We ran SevenNet-l3i5 (machine-learned potential) on orthorhombic K2HfH4F2 (space group Amm2, no. 38) (remark: doubtful: the cell and its end members may not have kept one structure) and found that its enthalpy of mixing ΔH_mix from the P-62m end members K2HfH6 and K2HfF6 is 30.85 meV atom⁻¹.

When K2HfHF5 (space group Amm2) is calculated with HSE06 (remark: doubtful: it includes the strain energy of another functional's geometry), the enthalpy of mixing ΔH_mix from the P-62m end members K2HfH6 and K2HfF6 is 9.314 meV atom⁻¹.